Simulation summary

Crystal & Space group & Case & Theory & Remark & Result \\
\hline
non-crystalline In–Ga–Zn oxide with [In]:[Ga]:[Zn] = 5:1:3 & - & In atom (bonded to 6 O; 3.92 Å from the defect) at an O vacancy with one H 2.4 Å away (charge -1; as H on metal; the missing O was bonded to 2 In, 1 Ga and 1 Zn; the metals nearest to the vacant site are In at 1.5 Å, In at 1.8 Å, Zn at 2.6 Å, Ga at 2.9 Å and Zn at 3.7 Å) & r2SCAN meta-GGA & not checked against measurements; a learned potential made the glass; it may ionize in a larger cell; metals trap two of the electrons, and in HSE06 such forms are almost never as stable as charge +1; without the cell's charged background, about 0.2 eV higher per unit of positive charge; with the core hole its sign may differ & In 1s BE shift (initial state only) vs. mean In BE of the defect-free film -0.27 eV; In 1s binding energy shift in the initial-state approximation, relative to the same atom without the defect -0.01 eV \\
amorphous indium zinc oxide with an atomic In:Zn ratio of 1:1 & - & Zn atom (bonded to 5 O; 3.72 Å from the defect) at an O vacancy (charge +2; the missing O was bonded to 3 In and 1 Zn; nearest metals In at 2.0 Å, Zn at 2.2 Å, In at 2.4 Å, In at 2.5 Å and In at 3.5 Å) & r2SCAN meta-GGA & such values missed their lab check; a learned potential made the glass & ⁶⁷Zn NQCC (C_Q) -28.4 MHz; quadrupolar asymmetry parameter η_Q 0.64 \\
amorphous indium zinc oxide with an atomic In:Zn ratio of 1:3 & - & Zn atom (bonded to 4 O; 3.25 Å from the defect) at an O vacancy holding two H (charge 0; as two H on metals; the missing O was bonded to 1 In and 3 Zn; nearest metals In at 2.0 Å, Zn at 2.1 Å, Zn at 2.1 Å, Zn at 2.3 Å and In at 3.3 Å) & LAK on r²SCAN geometries & such values missed their lab check; a learned potential made the glass & ⁶⁷Zn NQCC (C_Q) -12.9 MHz \\
TaN & Fm-3m & free-standing [110] NW (diameter 1.02 nm), 24-atom Ta12N12 repeat unit & PBEsol on rescaled r²SCAN geometries & - & electronic density of states at the Fermi energy, N(E_F) 0.221 states/(eV atom) \\
single Cu-for-Si substitution in the surface plane of TiSi(210) with mixed Si/Ti termination & - & axes b < c < a & rev-vdW-DF2 & this method missed its lab check on pure metals & energy to replace one silicon atom with copper using the elemental solids as reservoirs 2.00 eV; E_segr from a like site at 5.0 Å depth to this site (negative if exothermic) 0.67 eV \\
amorphous In-Zn oxide (In:Zn = 1:5) & - & In atom (bonded to 5 O; 2.05 Å from the defect) at an O vacancy (charge +2; the missing O was bonded to 1 In and 2 Zn; nearest metals In at 2.1 Å, Zn at 2.3 Å, Zn at 2.4 Å, Zn at 3.1 Å and Zn at 3.1 Å) & r2SCAN meta-GGA & such values missed their lab check, which had only other elements; a learned potential made the glass & ¹¹⁵In quadrupole coupling C_Q (eQV_zz/h) 238 MHz; quadrupolar asymmetry parameter η_Q 0.87 \\
AlAs & - & As-site O next to As-site O, charge +2, C2v symmetry, local vibrational mode: the 3rd highest of 10 found about its light atoms, shared by the defect's O and O & r2SCAN meta-GGA & further local modes may be missing & displacement angle θ relative to ⟨110⟩ (other O of the two in the defect) 14 ° \\
o-HfO2 & Pca2_1 & Hf-site Zr next to Hf-site Zr, charge -1, spin 1/2, about C1 symmetry, nucleus: O with 1 Hf at 2.03 Å and 2 Zr at 2.08 to 2.12 Å, 2.12 Å from the atom with the most spin & HSE06 hybrid DFT & the electron may be partly the host's own & spin-up minus spin-down p occupation in the atom's PAW sphere -0.006 electrons \\
CoSi & P2_13 & randomly distributed substitutional Co on Si sites, 6% of Si sites or 3.1 defects per 100 total sites, initial magnetic moments parallel & DFT (PBEsol) & - & mass per unit volume 6.99 g cm⁻³; ΔV/V_0 vs. the defect-free crystal with equal site count (uncertainty ≥ 0.5 percentage points) 0.1 % \\
amorphous gallium zinc oxide with an atomic Ga:Zn ratio of 1:1 & - & O atom (bonded to 1 Ga and 3 Zn; 2.84 Å from the defect) at interstitial H (charge -1; as a hydroxyl; nearest metals Zn at 2.4 Å, Zn at 2.5 Å, Ga at 2.6 Å, Ga at 2.7 Å and Zn at 2.7 Å) & r2SCAN meta-GGA & such values missed their lab check; a learned potential made the glass; metals trap two of the electrons; includes a lasting rearrangement of the glass & ¹⁷O quadrupole coupling constant (C_Q) -2.46 MHz; quadrupolar asymmetry parameter η_Q 0.39 \\
cubic BN & - & B-site Be next to a H interstitial defect, charge 0, Cs symmetry, local vibrational mode: the 2nd highest of 2, a bend or wag of H across its bond to N & r2SCAN meta-GGA & - & mode kinetic energy fraction on the defect H 0.85; mode kinetic energy fraction on the defect Be 0.08; mode kinetic energy fraction on N at 1.02 Å from the defect's H 0.06; displacement angle θ relative to ⟨100⟩ (defect H) 13 ° \\
α-cristobalite SiO2(101) slab bearing 4.9 single silanols (≡Si-OH) per square nanometer of surface & - & band of the O-H stretch of OH bonded to Si (the lower in wavenumber of 2 such; one mode per cell) at the reacting site after the step O-SiMe3* + Al2Me6 → O-Al2Me5* + SiMe4 (earlier: SiMe3(NMe2) binds at O-H and loses NMe2 as HNMe2), cell area 1.6 nm² & DFT (PBEsol) & not checked against measurements; the product may have lower forms & infrared band strength per cell for out-of-plane polarisation 21 km/mol \\
tetragonal (P42/nmc) ZrO2 with Sn on 6.25% of the cation sites & - & clamped to the polar phase's (111) plane at +2% biaxial strain, in its own lowest orientation, one quasi-random Zr30Sn2O64 cell & DFT (PBEsol) & not checked against measurements; the tetragonal cell is distorted, and is tetragonal only on average & direction-averaged optical permittivity 5.46 \\
diamond cubic Si & Fd-3m & Ge on Si's site next to In on Si's site, net spin 1 μB at charge 0 and 0 μB at charge -1 & HSE06 hybrid DFT & - & E(-/0) - E_VBM 0.17 eV; E_CBM - E(-/0) 0.97 eV \\
gas-phase dissociative electron attachment e⁻ + Co(acac)(C4H6) → Co(C4H6)⁻ + acac & - & acac: acetylacetonato, ligand: butadiene & B2GP-PLYP-D3(BJ)//ωB97X-D3(BJ) & not checked against measurements; a ground state's spin is unsure & 0 K thermochemical limit for the reaction 4.00 eV \\
ZnSe & - & Pt interstitial defect & HSE06 hybrid DFT & a lower state may be missing; spin-orbit coupling matters here, and is left out; less sure for a partly filled d or f shell; a charge may not be stable; the host's gap may be too narrow; this method missed its lab check & E(+/2+) - E_VBM 0.40 eV; E_CBM - E(+/2+) 2.02 eV; E(0/+) - E_VBM 0.56 eV; E_CBM - E(0/+) 1.86 eV \\